compound & case & functional & remark & transition-state energy referenced to the vapor-phase reactant [eV] \\
\hline
the reaction MoOCl4* → MoOCl3* + Cl* on Mo(110) precovered with 7.1 CH3 per nm² & 1.12 nm² cell & optB88-vdW//rev-vdW-DF2 & the same calculation in rev-vdW-DF2 missed its lab check on clean surfaces' barriers; the barrier may be too high, as the path starts above the reactants' lowest state; the layer rearranges into a higher form than its reference, and a lower one may exist & -2.11 \\
the reaction NH3* → NH2* + H* on Ru(0001) precovered with 1.9 (Cp) per nm² & 1.59 nm² cell & rev-vdW-DF2 & this method missed its lab check on clean surfaces' barriers; any barrier to entering the layer is left out & 0.26 \\
splitting of Mo(PF$_{3}$)$_{6}$* into Mo(PF$_{3}$)$_{5}$* and PF$_{3}$* on the tetragonal MoSi$_{2}$(112) surface with silicon as the outermost layer & - & RPBE//rev-vdW-DF2 & - & 1.97 \\
the reaction C2H6* → 2 CH3* on Ir(111) & - & RPBE//rev-vdW-DF2 & only an estimate, as no saddle converged & 2.37 \\
decomposition of SiBr$_{3}$N(CH$_{3}$)$_{2}$* into N(CH$_{3}$)$_{2}$* + SiBr$_{3}$* on the Si-terminated (021) facet of TiSi$_{2}$ in the C49 structure (cell axes a < c < b) & - & RPBE//rev-vdW-DF2 & only an estimate, as no saddle converged & 1.92 \\
reaction Al(N(CH3)2)2(iPr-amd)* → Al(N(CH3)2)2* + iPr-amd* on Al/Co-terminated CoAl(110) & iPr-amd: N,N'-diisopropylacetamidinate & RPBE//rev-vdW-DF2 & - & 1.35 \\
reaction Rh(acac)3* → Rh(CH3C(O)CHC(CH2)O)(acac)2* + H* on Rh(111) precovered with 1.3 acac per nm² & 1.57 nm² cell, acac: acetylacetonate & rev-vdW-DF2 & this method missed its lab check on clean surfaces' barriers; any barrier to entering the layer is left out & -1.43 \\
H$_{2}$O* dissociation to OH* and H* on the Al/Ni-terminated NiAl(110) surface at a preadsorbed O coverage of 10.7 nm⁻² & slab cell with a surface area of 0.94 nm² & RPBE//rev-vdW-DF2 & the barrier may be too high, as the path starts above the reactants' lowest state; the surface itself rearranges; any barrier to entering the layer is left out & 0.46 \\
the reaction SiCl3N(C(CH3)(NCH(CH3)2))(CH(CH3)2)* → iPr-amd* + SiCl3* on Si-terminated CoSi2(111) & iPr-amd: N,N'-diisopropylacetamidinate & optB88-vdW//rev-vdW-DF2 & the same calculation in rev-vdW-DF2 missed its lab check; a lower path, on which other bonds change too, may exist & 1.59 \\
reaction AlCpI2* → AlCpI* + I* on Al-terminated θ-CuAl2(001) & - & optB88-vdW//rev-vdW-DF2 & the same calculation in rev-vdW-DF2 missed its lab check; the top lies below the separated reactants or products & -2.08 \\
reaction iPr-dad* → 2 CH3CH(CH3)NCH* on Ni/Si-terminated NiSi(111) & iPr-dad: 1,4-diisopropyl-1,4-diazabutadiene & rev-vdW-DF2 & this method missed its lab check; the barrier may be too low, as DFT didn't follow the whole path & -2.80 \\
the reaction Co(iPr-amd)2* → Co(iPr-amd)* + iPr-amd* on Co/Si-terminated CoSi(100) & iPr-amd: N,N'-diisopropylacetamidinate & rev-vdW-DF2 & this method missed its lab check; the barrier may be far too high, as the path may not begin at the reactant's lowest pose; only an estimate, as no saddle converged & -2.91 \\